Computed values

DFT-r2SCAN gives InSn4Sr2Zn3 (#115) a product of resistivity and electron mean free path along the least favourable axis of 268 ×10⁻¹⁶ Ω m². DFT-r2SCAN predicts that LaP2PtRh (#129) has a Drude plasma energy ħΩ_p of 3.28 eV, a root-mean-square Fermi velocity of 4.34 ×10⁵ m/s, a bulk resistivity × electron mean free path of 23.1 ×10⁻¹⁶ Ω m², a ħω_p,min of 2.60 eV, an ωp,max of 3.57 eV and a product of bulk resistivity and mean free path (ρ0λ) along the optimal axis of 19.1 ×10⁻¹⁶ Ω m². DFT-r2SCAN gives Bi5Ca3Pd6 (#71) a calcium 3d density of states at the Fermi energy per eV per calcium atom of 0.29, a palladium 4d density of states at the Fermi energy per eV per palladium atom of 0.29, a bismuth 6s density of states at the Fermi energy per eV per bismuth atom of 0.035 and a bismuth 6p density of states at the Fermi energy per eV per bismuth atom of 0.49. DFT-r2SCAN predicts that Ga2Nd3Ni6 (#229) has a volume-normalized absorption cross section of a small nanosphere in water (400–700 nm) of 17 μm²/μm³ and a volume-normalized absorption cross section of a small nanosphere in water (700–1350 nm) of 3.5 μm²/μm³.